Computed values

- Al₄Ag₂MoTi (P4/mmm, #123), point defect W_Mo, on 1 of 4 sublattice sites: PBEsol substitution energy 0.78 eV